DFT results

## Ba2OTe (space group P4/nmm)
PBEsol, with HSE06's band energies results
hole mobility perpendicular to the c axis in a tetragonal, trigonal or hexagonal crystal: 15 cm2/V·s
electron mobility along the c axis of a tetragonal, trigonal or hexagonal crystal: 27 cm2/V·s
μ_amb: 20.2 cm2/V·s